{"formula": "PdZn7", "sg": "Fm-3m", "case": "substitutional Mg on the Zn site (Mg_Zn) (next to 12 Zn), 1 out of 28", "xc": "DFT-PBEsol", "substitution energy [eV]": 0.0}
{"formula": "BiGaSe3", "sg": "P-1", "xc": "DFT-PBEsol", "a-axis lattice constant [angstrom]": 3.901, "cell length b [angstrom]": 7.671, "c [angstrom]": 10.03}